First-principles data

According to r²SCAN, the neutral nitrogen vacancy in Mn4ScN5 (space group Immm, #71) (N-rich growth conditions) has a defect formation energy of 0.55 eV.

According to r²SCAN, the neutral oxygen vacancy in Li3InV2O8 (space group P4332, #212) (O-rich growth conditions) has a defect formation energy of 4.88 eV.

According to r²SCAN, the neutral nickel vacancy in Ni9Al6Si10 (space group Imm2, #44) (Ni-rich growth conditions) has a defect formation energy of 0.23 eV.

According to r²SCAN, the neutral carbon vacancy in Zr4TlC2 (space group P63/mmc, #194) (C-rich growth conditions) has a defect formation energy of 3.42 eV.

According to r²SCAN, the neutral sulfur vacancy in Na2Ba3HgAs2S2 (space group P-3m1, #164) (S-rich growth conditions) has a defect formation energy of 4.81 eV.

According to r²SCAN, the neutral nitrogen vacancy in Ti3B8O6N8 (space group P-1, #2) (N-rich growth conditions) has a defect formation energy of 5.22 eV.

According to r2SCAN+U, the neutral oxygen vacancy in Ca2MgFe(CO3)4 (space group P-1, #2) (O-rich growth conditions) has a defect formation energy of 4.90 eV.

At the r²SCAN level, the neutral oxygen vacancy in BiAlB2O6 (space group C2/c, #15) (O-rich growth conditions) shows a defect formation energy of 4.08 eV.

At the r²SCAN level, the neutral barium vacancy in type-I clathrate Ba4Pt3Si20 (Ba-rich growth conditions) shows a defect formation energy of 2.92 eV.

At the r2SCANh level, the neutral germanium vacancy in CaMg15Ge16AsN31 (space group P1, #1) (Ge-rich growth conditions) shows a defect formation energy of 0.19 eV.

According to r²SCAN, the neutral sulfur vacancy in NaBa4SiS4 (space group I-4, #82) (S-rich growth conditions) has a defect formation energy of 4.90 eV.

According to r²SCAN, the neutral calcium vacancy in Ca2Rh2Hg (space group Immm, #71) (Ca-rich growth conditions) has a defect formation energy of 3.29 eV.

At the r²SCAN level, the neutral nitrogen vacancy in Li13ScHf5N12 (space group P31m, #157) (N-rich growth conditions) shows a defect formation energy of 4.25 eV.

According to r2SCAN+rVV10, a neutral Te vacancy in Ag2In2Te3S (space group C2) (Te-rich) has a defect formation energy of 2.02 eV.

According to r²SCAN, the neutral sulfur vacancy in NaBa2Sr2SiS4 (space group I-4, #82) (S-rich growth conditions) has a defect formation energy of 5.05 eV.

According to r²SCAN, a neutral O vacancy in AlAsO4 (space group Cmmm) (O-rich) has a defect formation energy of 4.09 eV.